[r2SCAN meta-GGA] Ga4Al3As7 in Cm, bismuth substitutional on arsenic (site 3 of 7), substitution level 1/21: computed widest gap near the Fermi level = 0.928 eV, computed gap between filled and empty levels = 0.928 eV
[DFT (PBEsol)] CaHgF4 in Cmmm, (100) surface, 10.9 Å film: surface energy = 0.38 J/m²
[DFT-LDA] tetraindium tritelluride(10-11) surface in R-3m, 11.1 Å thin film (remark: doubtful: it includes the strain energy of another functional's geometry): surface energy = 0.46 J/m²
[DFT (PBEsol)] InGaBP3 in P3m1, (11-20) surface, 5.6 Å film: surface energy = 0.56 J/m²
[DFT (PBE)] Al2PAs in Cm, (010) surface, 17.9 Å film: mean distance to the nearest neighbour = 2.394 Å, distance between the film's outermost nuclei = 16.51 Å, shortest distance between two atoms = 2.332 Å
[revPBE] RbKTc2O8 in I-4: volume = 21.2 Å³ per atom
[PET-OMat-S (machine-learned potential)] Sc4AlN5 in C2/m: lowest optical phonon at the zone centre (negative if imaginary) = 184.9 cm⁻¹
[PET-MAD-S 1.6 (machine-learned potential)] Cd2Mg2S3Te in Pm: elastic Debye temperature = 231.3 K
[PBE0@PBE] Ga3AlS6 in R3: computed band gap = 2.68 eV
[DFT (PBE)] TiCuSb in P63/mmc, Zr substituting for Ti, 1 in 12: density of states within about 0.4 eV of the Fermi level = 0.951 states/eV per atom
[DFT-LDA] Mg4SeSTe2 in Pm: energy of formation = -1.08 eV per atom
[MACE-MPA-0 (machine-learned potential)] Ti2TaVSi4 in Pmm2, zirconium substitutional on vanadium, substitution level 1/4: substitution energy = -0.27 eV
[DFT (PBE)] HgCd in R-3m, (11-20) surface, 7.1 Å film: surface energy = 0.30 J/m²
[r2SCAN meta-GGA] InGaAs2(11-20) surface in P3m1, 8.3 Å thin film: ionization potential = 5.35 eV
[DFT (PBEsol)] LuHf2Zr(11-20) surface in P-6m2, 9.7 Å thin film: surface energy = 1.72 J/m²
[DFT (PBEsol)] CuAl3 in P-3m1, neutral missing aluminum atom (next to 9 Al and 3 Cu), supercell of 36 atoms, under copper-rich conditions: defect formation energy = 0.89 eV
[PET-MAD-S 1.6 (machine-learned potential)] Ta2Nb3N5 in Amm2: bulk modulus = 268 GPa
[PBE+D3(BJ)] Ga2Al2P3Sb in R3m, tellurium substitutional on antimony, substitution level 1/4: computed widest gap near the Fermi level = 0.396 eV, computed gap between filled and empty levels = 0.000 eV
[RPBE] Li2ClI(11-20) surface in R-3m, 6.0 Å thin film: surface energy = 0.21 J/m²
[MACE-MPA-0 (machine-learned potential)] LaScAl2O6 in P-3m1: volume = 12.0 Å³ per atom
[MACE-MPA-0 (machine-learned potential)] rutile-type calcium bromide, neutral missing calcium atom, supercell of 24 atoms, under bromine-rich conditions: defect formation energy = 1.00 eV
[HSE06@PBE] rock-salt AgBr in Fm-3m: computed band gap = 1.95 eV [experiment: band gap = 2.6 eV]
[DFT-LDA] rhombohedral aluminum carbide(11-20) surface, 8.4 Å thin film (remark: doubtful: it includes the strain energy of another functional's geometry): surface energy = 2.20 J/m²
[DFT (PBE)] TiSiO4 in Cmmm, (100) surface, 12.5 Å film (remark: doubtful: it includes the strain energy of another functional's geometry): surface energy = 0.54 J/m²
[DFT (PBEsol)] hafnium oxide(001) surface in Pbca, 10.2 Å thin film: electron affinity = 3.61 eV [experiment: HfO2 (phase not stated): electron affinity = 2.5 eV]
[BLYP+D3] GaAl4Sb5 in R3m, (11-20) surface, 4.3 Å film: ionization potential = 4.64 eV
[PET-OMat-S (machine-learned potential)] TiRhCoAl in P4mm (remark: without LO-TO splitting): top optical phonon = 369 cm⁻¹
[PBE+D3(BJ)] cubic rubidium hexabromotellurate, neutral missing bromine atom, calculated in a cell of 36 atoms: net spin moment of the cell = 1 μB, largest spin moment on one atom = 0.520 μB
[DFT (PBEsol)] TiMoN in I41md, (110) surface, 5.9 Å film: mean distance to the nearest neighbour = 1.964 Å, distance between the film's outermost nuclei = 4.488 Å, shortest distance between two atoms = 1.868 Å
[AM05] Sn2GeSi(11-20) surface in R3m, H-passivated thin film, t = 8.5 Å (remark: doubtful: it includes the strain energy of another functional's geometry): surface energy relative to the bulk and H2 molecules = 0.052 J/m²
[DFT (PBEsol)] InGa3Sb4 in P-43m (remark: doubtful): shear modulus (Hill average) = 16.74 GPa, Young's modulus (Hill average) = 45.09 GPa, highest zone-centre vibration of the computed cell = 199.5 cm⁻¹, Poisson's ratio (Hill average) = 0.347, Vickers hardness (empirical estimate) = 2.528 GPa, longitudinal speed of sound in a polycrystal = 3.569 km/s
[r2SCAN+rVV10] Sn2S3Te in P3m1, phosphorus substitutional on tellurium, substitution level 1/4: density of states within about 0.4 eV of the Fermi level = 0.175 states/eV per atom